According to SevenNet-0 (machine-learned potential), the (10-10) surface plane of hexagonal V2FePt6 [P-62m] (film 19.1 angstroms in thickness) (remark: not the ground state) has a surface energy per unit area of 1.5 J m-2.

At the DFT (r2SCAN) level, neutral interstitial nitrogen in hexagonal Ti6VSb2 [P-62m] (27-atom cell, μi = μi(pure element)) shows a formation energy E_f of -2.9 eV.

At the hybrid DFT (HSE06) level, the (001) surface plane of monoclinic Mg6Pt5Ag [P2/m] (film 20.5 angstroms in thickness) shows a DOS within ~0.2 eV of EF of 0.239 states/eV per atom.

At the r²SCAN+D3(BJ) level, tellurium-site bismuth in trigonal Hf3S5Te [P3m1] (1 of 4 replaced) (remark: doubtful) shows a DOS within ~0.4 eV of EF of 0.215 states/eV per atom.

At the PET-OMat-S (machine-learned potential) level, orthorhombic ScIn3Ti2Zn2N2 [Fmmm] shows an E_f of -0.2 eV atom⁻¹.

At the DFT (PBEsol) level, the (110) surface plane of cubic LaYInGa [F-43m] (film 7.9 angstroms in thickness) shows a vacuum work function of 3.5 eV.

At the DFT (PBEsol) level, P substituting for O (site 4 of 8) in Hf3TiO8 [Pm] (1 in 32) shows a net spin magnetisation per cell of 1 μB and a maximum local spin moment of 0.308 μB.

According to DFT (PBEsol), triclinic Ba2IrBiO6 [P-1] has a DOS within ~0.4 eV of EF of 0.441 states/eV per atom, a spin polarisation of the electronic states near the Fermi level of -42.86 %, an arithmetic mean of the Voigt and Reuss shear moduli of 26.84 GPa, a VRH Young's modulus of 75.54 GPa, a maximum local spin moment of 0.912 μB and a ν (Hill average) of 0.407.